Calculated properties

CsCl-type YIr, neutral Y monovacancy, Y-rich limit
functional: r²SCAN
defect formation enthalpy ΔH_f: 4.37 eV

CuCd2GaS4 (#121), neutral Cd monovacancy, Cd-rich limit
functional: r²SCAN
defect formation enthalpy ΔH_f: 2.38 eV